cleavage of the BCl–H₂O bond in gas-phase BCl(OH₂) by CCSD(T)//ωB97X-D3(BJ) (remark: not checked against measurements) => bond dissociation energy at 0 K 0.09 eV
transition state for gas-phase ligand exchange between RuF₅ and Si₂H₆ to give RuHF₄ and SiH₃SiH₂F, quartet path by ωB97X-D3(BJ) => Si-F distance (forming bond) 2.02 Å, Si-F Mayer bond order (forming bond) 0.40
SiF₃I* → SiF₃* + I* on Ni/Si-terminated NiSi(111) by harmonic transition-state theory on optB88-vdW//rev-vdW-DF2 (remark: the same calculation in rev-vdW-DF2 missed its lab check on barriers) => log10 of the forward rate constant in s⁻¹ (200 °C) 8.9, log10 of the forward rate constant in s⁻¹ (300 °C) 9.5, log10 of the forward rate constant in s⁻¹ (400 °C) 9.9, log10 of the backward rate constant in s⁻¹ (300 °C, per site at unit coverages) -3.8, log10 of the reaction probability per collision from the gas (300 °C) -2.9
amorphous phase of In-Ga-Zn-O with 4:1:1 cation stoichiometry, O atom (of those within 4 Å) whose 1s level changes most at an O vacancy (charge +2) by r2SCAN with half a core hole (remark: such values missed their lab check; a learned potential made the glass; some sites include a lasting rearrangement of the glass) => shift of the onset of the O K-edge absorption (relative to the same atom without the defect, mean over the 3 sites where it's bonded to 2 In and 1 Ga) -0.33 eV, shift of the onset of the O K-edge absorption (relative to the same atom without the defect, mean over the 3 sites where it's bonded to 2 In, 1 Ga and 1 Zn) -0.36 eV, shift of the onset of the O K-edge absorption (relative to the same atom without the defect, mean over the 3 sites where it's bonded to 3 In) -0.21 eV, shift of the centroid of the O K-edge absorption (relative to the same atom without the defect, mean over 16 sites) -0.16 eV, shift of the centroid of the O K-edge absorption (relative to the same atom without the defect, lowest of 16 sites) -0.60 eV, shift of the centroid of the O K-edge absorption (relative to the same atom without the defect, highest of 16 sites) 0.80 eV
aqueous oxidation of the Si-Si bond of SiH(OSiH3)2-SiH3 (a cluster model of silicon's native oxide) by HO2⁻, 3 extra explicit H2O, [etchant] = 1 M, multistep oxidation pathway by ωB97M-V/C-PCM//B3LYP-D4 (remark: this method missed its lab check) => Gibbs energy barrier at 25 °C (largest rise from the reactants or any minimum reached first) 37.7 kJ/mol, log10 of the Eyring rate per bond in s⁻¹ (25 °C, 1 mol/L of etchant) 6.2
wz-AlN with Ge and compensating vacancies on 18.8% and 6.25% of the cation lattice sites, respectively, zero stress, single Al₃₆Ge₉N₄₈ SQS, homogeneous polarization switching via the nonpolar h-BN-like phase by r2SCAN+rVV10 (remark: not checked against measurements) => switching barrier 224.2 meV per formula unit, energy of the reversed state relative to the start, with the dopants left in place 10.2 meV per formula unit, spontaneous polarization (half the charge switched along c) 135.9 μC/cm²
BPSG dielectric containing three boron and two phosphorus atoms per 14 silicon atoms (represented by Si₂₈B₆P₄O₇₅), reaction P=O + H2O → P(OH)-OH of one molecule with one P=O bond, lowest of all such bonds tested by r2SCAN on r2SCAN+rVV10 geometries (remark: the same calculation in r2SCAN+rVV10 missed its lab check on reaction energies; the glass is a bond-switching model) => reaction energy (from the free gas and the empty glass, negative if favourable) -0.64 eV
clean Ru(0001) surface, C atom (in C9H15Pt; bonded to 2 H and C, and to Ru of the surface) of the adsorbed product of the step Pt(MeCp)Me3 → C9H15Pt* + H* (Pt(MeCp)Me3 dissociates at a C-H bond of the ring's methyl), at a coverage of 0.99/nm² by r2SCAN ΔSCF on r2SCAN+rVV10 geometries (remark: its lab check passed, but had no case like this; the product may have lower forms) => core-level C 1s binding energy (from the Fermi level, calibrated to one measured line) 283.70 eV
α-cristobalite SiO₂(101) with 4.9 single Si-OH groups per nm², etch step (*O)3Si(OH) + FNO(g) → (*O)3SiF + OH(NO)(g) (FNO replacing OH), in-plane supercell area: 1.63 nm2 by HSE06-D3(BJ)//r2SCAN+rVV10 (remark: r2SCAN+rVV10 missed its lab check on barriers; a lower path may exist) => activation barrier (from the adsorbed state) 0.78 eV, transition-state energy (relative to the separated reactants) 0.40 eV, reverse barrier (from the adsorbed products) 1.30 eV, overall barrier (largest rise from any state to a later one, desorption included) 0.78 eV
(0001) face of beta-Si₃N₄ bearing 6.0 NH₂ and 6.0 NH species per square nanometre, Ru atom (in C5H5Ru; bonded to 5 C, and to 2 N of the surface) of the adsorbed product of the step N-H* + RuCp2 → N-Ru(C5H5)* + CpH, at a coverage of 0.67/nm² by HSE06 ΔSCF on r2SCAN+rVV10 geometries (remark: not checked against measurements; the product may have lower forms; less sure for a transition metal in a compound) => core-level Ru 3d5/2 binding-energy shift (relative to Ru bonded to 10 C in gaseous RuCp2) -1.30 eV
Σ5 (430)/(100)[001] asymmetric tilt grain boundary in bcc Mo by RPBE (remark: the same calculation in r2SCAN missed its lab check) => grain boundary energy 1.932 J/m²
reaction SiFClBrI(g) → SiFClI(g) + Br(g) by CCSD(T)//ωB97X-D3(BJ) (remark: not checked against measurements) => bond dissociation energy at 0 K 3.90 eV